Simulation summary

hexagonal SrCuSn (P6_3/mmc) was studied in r²SCAN, where its density of states within about 0.2 eV of the Fermi energy equals 0.805 states/eV per atom, its arithmetic mean of the Voigt and Reuss shear moduli equals 19.97 GPa, its isotropic Young's modulus in the Voigt–Reuss–Hill (VRH) scheme equals 52.70 GPa, its elastic constant C11 equals 87.12 GPa, its elastic constant C12 equals 59.25 GPa and its elastic constant C13 equals 26.58 GPa. Pb2BiTaO6 (P4/mmm) (at 2 GPa) was studied in r²SCAN, where its density of states within about 0.2 eV of the Fermi energy equals 0.170 states/eV per atom. cubic Sc2Ru6B (Fm-3m) was studied in vdW-DF2, where its density of states within about 0.2 eV of the Fermi energy equals 1.220 states/eV per atom. Cu2SnTe3 (Imm2) (at 2 GPa) was studied in optB86b-vdW, where its density of states within about 0.2 eV of the Fermi energy equals 0.122 states/eV per atom.